Simulation summary

When holes in the valence band of B2 GaRh [Pm-3m, cubic] is calculated with HSE06 + spin-orbit coupling, the Seebeck coefficient at 300 K (doping 1e+18 per cm³) is -3 μV/K, the Seebeck coefficient at 300 K (doping 1e+19 per cm³) is -3 μV/K, the Seebeck coefficient at 300 K (doping 1e+20 per cm³) is -3 μV/K and the Seebeck coefficient at 300 K (doping 1e+21 per cm³) is -3 μV/K.

When BeKO4P [Pna21, orthorhombic] is calculated with r2SCAN, the electronic permittivity is 2.40, the ionic permittivity is 4.11, the refractive index is 1.55, the birefringence is 0.006, the reflectance below the gap is 0.046 and the electronic polarisability is 6.64 Å³ per formula unit.